Compound, Symmetry, Functional, Result
C20H34N6NiO4, "P-1, no. 2", r²SCAN+rVV10, average partial charge on nitrogen by Bader partitioning -1.12 e; average partial charge on hydrogen by Bader partitioning 0.08 e; average partial charge on nickel by Bader partitioning 1.21 e; average partial charge on carbon by Bader partitioning 0.40 e; average partial charge on oxygen by Bader partitioning -1.27 e
ZnVO3, C2/c, r²SCAN+U, average partial charge on zinc by Bader partitioning 1.36 e; average partial charge on vanadium by Bader partitioning 2.21 e; average partial charge on oxygen by Bader partitioning -1.19 e
ordered ScPtGe0.5Si1.5, "Cm, no. 8", r2SCAN, average partial charge on scandium by Bader partitioning 1.57 e; average partial charge on platinum by Bader partitioning -1.56 e; average partial charge on germanium by Bader partitioning -0.37 e; average partial charge on silicon by Bader partitioning 0.12 e
RhPt3 intermetallic, "P4/mmm, no. 123", r2SCAN, average partial charge on rhodium by Bader partitioning 0.26 e; average partial charge on platinum by Bader partitioning -0.09 e
Pr(OH)3, P63/m, r2SCAN, average partial charge on praseodymium by Bader partitioning 2.31 e; average partial charge on oxygen by Bader partitioning -1.31 e; average partial charge on hydrogen by Bader partitioning 0.54 e
silver nickel selenide (AgNi2Se3), "P-3m1, no. 164", r2SCAN, average partial charge on silver by Bader partitioning 0.30 e; average partial charge on nickel by Bader partitioning 0.39 e; average partial charge on selenium by Bader partitioning -0.36 e
MnAuAl2 intermetallic, "P4/mmm, no. 123", r2SCAN, average partial charge on manganese by Bader partitioning -0.51 e; average partial charge on gold by Bader partitioning -1.47 e; average partial charge on aluminum by Bader partitioning 0.99 e
Hf4TiPd intermetallic, "P4/mmm, no. 123", r2SCAN, average partial charge on hafnium by Bader partitioning 0.38 e; average partial charge on titanium by Bader partitioning 0.17 e; average partial charge on palladium by Bader partitioning -1.50 e
BaZn2Al4, Cmmm, r2SCAN, average partial charge on barium by Bader partitioning 1.17 e; average partial charge on zinc by Bader partitioning -0.88 e; average partial charge on aluminum by Bader partitioning 0.15 e
alpha-uranium tetrafluoride oxide, -, r2SCAN, average partial charge on uranium by Bader partitioning 3.28 e; average partial charge on oxygen by Bader partitioning -0.76 e; average partial charge on fluorine by Bader partitioning -0.63 e
cobalt chromium nitride (CoCrN2), "R3m, no. 160", r2SCAN, average partial charge on cobalt by Bader partitioning 1.09 e; average partial charge on chromium by Bader partitioning 1.58 e; average partial charge on nitrogen by Bader partitioning -1.33 e
sodium radium antimonide (Na4Ra3Sb4), "Immm, no. 71", r²SCAN+rVV10, average partial charge on sodium by Bader partitioning 0.77 e; average partial charge on radium by Bader partitioning 1.29 e; average partial charge on antimony by Bader partitioning -1.74 e
La5In4Ga, P4/mmm, r2SCAN, average partial charge on lanthanum by Bader partitioning 1.19 e; average partial charge on indium by Bader partitioning -1.17 e; average partial charge on gallium by Bader partitioning -1.27 e
Ba2AgO2F, "R-3m, no. 166", r2SCAN, average partial charge on silver by Bader partitioning 0.36 e; average partial charge on barium by Bader partitioning 1.56 e; average partial charge on oxygen by Bader partitioning -1.30 e; average partial charge on fluorine by Bader partitioning -0.88 e
V3O5F, P-1, r²SCAN+U, average partial charge on vanadium by Bader partitioning 2.16 e; average partial charge on oxygen by Bader partitioning -1.14 e; average partial charge on fluorine by Bader partitioning -0.77 e
Na2Li3IrO6, C2/m, r2SCAN, average partial charge on sodium by Bader partitioning 0.86 e; average partial charge on lithium by Bader partitioning 0.91 e; average partial charge on iridium by Bader partitioning 2.37 e; average partial charge on oxygen by Bader partitioning -1.14 e
BaAg2CrSe4, I222, r²SCAN+rVV10, average partial charge on silver by Bader partitioning 0.30 e; average partial charge on barium by Bader partitioning 1.48 e; average partial charge on chromium by Bader partitioning 1.22 e; average partial charge on selenium by Bader partitioning -0.82 e
CsMnBr2Cl, P4/mmm, r²SCAN+U+rVV10, average partial charge on cesium by Bader partitioning 0.85 e; average partial charge on manganese by Bader partitioning 1.41 e; average partial charge on bromine by Bader partitioning -0.74 e; average partial charge on chlorine by Bader partitioning -0.78 e
boron monosulfide, "P-3m1, no. 164", r²SCAN+rVV10, average partial charge on boron by Bader partitioning 1.12 e; average partial charge on sulfur by Bader partitioning -1.12 e
LaY5Au4, P4/mmm, r2SCAN, average partial charge on lanthanum by Bader partitioning -0.26 e; average partial charge on yttrium by Bader partitioning 1.53 e; average partial charge on gold by Bader partitioning -1.85 e
KPdPSe4, I4/mcm, r²SCAN+rVV10, average partial charge on potassium by Bader partitioning 0.82 e; average partial charge on palladium by Bader partitioning 0.20 e; average partial charge on phosphorus by Bader partitioning 0.51 e; average partial charge on selenium by Bader partitioning -0.38 e
ordered K1.5Na0.5OsO4, "P-3m1, no. 164", r2SCAN, average partial charge on potassium by Bader partitioning 0.87 e; average partial charge on sodium by Bader partitioning 0.90 e; average partial charge on osmium by Bader partitioning 2.30 e; average partial charge on oxygen by Bader partitioning -1.02 e
MgHf2Pt9 intermetallic, "P4/mmm, no. 123", r2SCAN, average partial charge on magnesium by Bader partitioning 1.65 e; average partial charge on hafnium by Bader partitioning 2.00 e; average partial charge on platinum by Bader partitioning -0.63 e
Sc3TiCu4, P4/mmm, r2SCAN, average partial charge on scandium by Bader partitioning 1.49 e; average partial charge on titanium by Bader partitioning 1.20 e; average partial charge on copper by Bader partitioning -1.42 e